Simulation summary

DFT (r2SCAN) predicts that Li2ZnCl4 (Fd-3m) has a shear modulus of 18 GPa and a Young's modulus of 45 GPa.